Calculated properties

PBEsol on r2SCAN geometries predicts that Cd diffusion by exchange with a vacancy in niobium carbide (Fm-3m, no. 225) (substitutional on the Nb site, paired with V_Nb) (remark: the same calculation in r2SCAN missed its lab check; the ideal crystal is unstable in this method; an upper bound) has a Q at fixed vacancy concentration of 3.32 eV.
RPBE on r2SCAN geometries predicts that Au diffusion by exchange with a vacancy in molybdenum phosphide (P-6m2, no. 187) (substitutional on the P site, paired with V_P) (remark: the same calculation in r2SCAN missed its lab check) has a Q at fixed vacancy concentration of 1.56 eV.
optB86b-vdW on r2SCAN geometries gives La diffusion by exchange with a vacancy in tantalum nitride (P-62m, no. 189) (substitutional on the Ta site, paired with V_Ta) (remark: the same calculation in r2SCAN missed its lab check; may not be converged with the cell's size; a structure wasn't relaxed in its final electronic state) a Q at fixed vacancy concentration of 4.75 eV.
r²SCAN gives Mg diffusion by exchange with a vacancy in molybdenum disilicide (I4/mmm, no. 139) (substitutional on the Si site, paired with V_Si) (remark: this method missed its lab check; may not be converged with the cell's size) a Q at fixed vacancy concentration of 1.01 eV.
PBEsol on r2SCAN geometries gives Cr diffusion by exchange with a vacancy in Nb4N3 (I4/mmm, no. 139) (substitutional on the Nb site, paired with V_Nb) (remark: the same calculation in r2SCAN missed its lab check) a Q at fixed vacancy concentration of 3.05 eV.
optB86b-vdW on r2SCAN geometries gives Mg diffusion by exchange with a vacancy in Ru2Al3 (I4/mmm, no. 139) (substitutional on the Ru site, paired with V_Ru) (remark: the same calculation in r2SCAN missed its lab check; an upper bound) a Q at fixed vacancy concentration of 2.71 eV.
r²SCAN predicts that Fe diffusion by exchange with a vacancy in vanadium nitride (P-6m2, no. 187) (on the V sublattice, in a pair with one V vacancy) (remark: this method missed its lab check) has a Q at fixed vacancy concentration of 2.14 eV.
r²SCAN gives Ca diffusion by exchange with a vacancy in purple plague (Fm-3m, no. 225) (substitutional on the Al site, paired with V_Al) (remark: this method missed its lab check; may not be converged with the cell's size) a Q at fixed vacancy concentration of 0.48 eV.
optB86b-vdW on r2SCAN geometries gives Au diffusion by exchange with a vacancy in tungsten carbide (P-6m2, no. 187) (substitutional on the C site, paired with V_C) (remark: the same calculation in r2SCAN missed its lab check; an upper bound) a Q at fixed vacancy concentration of 3.03 eV.
optB86b-vdW on r2SCAN geometries predicts that Os diffusion by exchange with a vacancy in hafnium carbide (Fm-3m, no. 225) (substitutional on the C site, paired with V_C) (remark: the same calculation in r2SCAN missed its lab check) has a Q at fixed vacancy concentration of 2.14 eV.
RPBE on r2SCAN geometries gives Be diffusion by exchange with a vacancy in tantalum carbide (Fm-3m, no. 225) (substitutional on the Ta site, paired with V_Ta) (remark: the same calculation in r2SCAN missed its lab check; the lowest pair isn't fully relaxed) a Q at fixed vacancy concentration of 4.05 eV.
RPBE on r2SCAN geometries gives Mo diffusion by exchange with a vacancy in vanadium aluminum carbide (P63/mmc, no. 194) (substitutional on the Al site, paired with V_Al) (remark: the same calculation in r2SCAN missed its lab check) a Q at fixed vacancy concentration of 1.21 eV.
RPBE on r2SCAN geometries gives Ru diffusion by exchange with a vacancy in Ni2Al3 (P-3m1, no. 164) (substitutional on the Ni site, paired with V_Ni) (remark: the same calculation in r2SCAN missed its lab check; the whole cell distorts, so it may depend on the cell's size) a Q at fixed vacancy concentration of 2.38 eV.
RPBE on r2SCAN geometries predicts that Cd diffusion by exchange with a vacancy in IrAl (Pm-3m, no. 221) (substitutional on the Al site, paired with V_Al) (remark: the same calculation in r2SCAN missed its lab check) has a Q at fixed vacancy concentration of 2.11 eV.
optB86b-vdW on r2SCAN geometries predicts that Ca diffusion by exchange with a vacancy in iridium monosilicide (Pnma, no. 62) (Si-site species + V_Si pair, cell setting with b < a < c) (remark: the same calculation in r2SCAN missed its lab check; the whole cell distorts, so it may depend on the cell's size; may not be converged with the cell's size; an upper bound) has a Q at fixed vacancy concentration of 0.44 eV.
optB86b-vdW on r2SCAN geometries gives Mn diffusion by exchange with a vacancy in zirconium diboride (P6/mmm, no. 191) (substitutional on the Zr site, paired with V_Zr) (remark: the same calculation in r2SCAN missed its lab check; may not be converged with the cell's size) a Q at fixed vacancy concentration of 4.87 eV.
r²SCAN gives Au migration by the vacancy mechanism in Pd2Si (P-62m) (on Pd's site, paired with a vacancy of Pd) (remark: this method missed its lab check) a Q at fixed vacancy concentration of 0.99 eV.
PBEsol on r2SCAN geometries gives Be diffusion by exchange with a vacancy in molybdenum mononitride (Pnma, no. 62) (on the Mo site, paired with a V_Mo, axes b < c < a) (remark: the same calculation in r2SCAN missed its lab check; the perfect host can distort, which makes this less sure; a structure wasn't relaxed in its final electronic state) a Q at fixed vacancy concentration of 2.24 eV.
PBEsol on r2SCAN geometries predicts that Li migration by the vacancy mechanism in TiC (Fm-3m) (on Ti's site, paired with a vacancy of Ti) (remark: the same calculation in r2SCAN missed its lab check; a lower path may be missing) has a Q at fixed vacancy concentration of 3.78 eV.
optB86b-vdW on r2SCAN geometries gives K migration by the vacancy mechanism in HfN (Fm-3m) (on Hf's site, paired with a vacancy of Hf) (remark: the same calculation in r2SCAN missed its lab check) a Q at fixed vacancy concentration of 4.44 eV.
RPBE on r2SCAN geometries gives Zr diffusion by exchange with a vacancy in niobium trialuminide (I4/mmm, no. 139) (substitutional on the Al site, paired with V_Al) (remark: the same calculation in r2SCAN missed its lab check) a Q at fixed vacancy concentration of 1.13 eV.
optB86b-vdW on r2SCAN geometries gives Co diffusion by exchange with a vacancy in trinickel silicide (Pm-3m, no. 221) (substitutional on the Ni site, paired with V_Ni) (remark: the same calculation in r2SCAN missed its lab check; an upper bound) a Q at fixed vacancy concentration of 1.10 eV.
optB86b-vdW on r2SCAN geometries gives Ge diffusion by exchange with a vacancy in rhodium aluminide (Pm-3m, no. 221) (substitutional on the Al site, paired with V_Al) (remark: the same calculation in r2SCAN missed its lab check; an upper bound) a Q at fixed vacancy concentration of 1.71 eV.
optB86b-vdW on r2SCAN geometries gives Cd diffusion by exchange with a vacancy in copper dialuminide (I4/mcm, no. 140) (substitutional on the Al site, paired with V_Al) (remark: the same calculation in r2SCAN missed its lab check; an upper bound) a Q at fixed vacancy concentration of 0.42 eV.
optB86b-vdW on r2SCAN geometries gives Cu diffusion by exchange with a vacancy in titanium monosilicide (Pnma, no. 62) (on the Si site, paired with a V_Si, axes b < c < a) (remark: the same calculation in r2SCAN missed its lab check; an upper bound) a Q at fixed vacancy concentration of 2.80 eV.
RPBE on r2SCAN geometries gives Pd diffusion by exchange with a vacancy in RuTi (Pm-3m, no. 221) (substitutional on the Ru site, paired with V_Ru) (remark: the same calculation in r2SCAN missed its lab check; an upper bound) a Q at fixed vacancy concentration of 3.64 eV.
r²SCAN predicts that Pd diffusion by exchange with a vacancy in zirconium carbide (Fm-3m, no. 225) (substitutional on the Zr site, paired with V_Zr) (remark: this method missed its lab check; a lower path may be missing) has a Q at fixed vacancy concentration of 2.06 eV.
PBEsol on r2SCAN geometries gives Rh diffusion by exchange with a vacancy in nickel disilicide (Fm-3m, no. 225) (substitutional on the Ni site, paired with V_Ni) (remark: the same calculation in r2SCAN missed its lab check; an upper bound) a Q at fixed vacancy concentration of 3.79 eV.
RPBE on r2SCAN geometries predicts that Pd diffusion by exchange with a vacancy in TiTaN2 (I41/amd, no. 141) (ordered-alloy cell, substitutional defect at N as a complex with a N monovacancy) (remark: the same calculation in r2SCAN missed its lab check) has a Q at fixed vacancy concentration of 2.21 eV.
r²SCAN predicts that In diffusion by exchange with a vacancy in ditungsten carbide (P-31m, no. 162) (substitutional on the W site, paired with V_W) (remark: this method missed its lab check) has a Q at fixed vacancy concentration of 2.73 eV.
optB86b-vdW on r2SCAN geometries predicts that Y diffusion by exchange with a vacancy in pentatitanium trisilicide (P63/mcm, no. 193) (substitutional on the Ti site, paired with V_Ti) (remark: the same calculation in r2SCAN missed its lab check; an upper bound) has a Q at fixed vacancy concentration of 2.70 eV.
r²SCAN predicts that K diffusion by exchange with a vacancy in ruthenium aluminide (Pm-3m, no. 221) (substitutional on the Al site, paired with V_Al) (remark: this method missed its lab check; a structure wasn't relaxed in its final electronic state; a lower path may be missing; the vacancy wasn't relaxed in its final electronic state) has a Q at fixed vacancy concentration of 1.80 eV.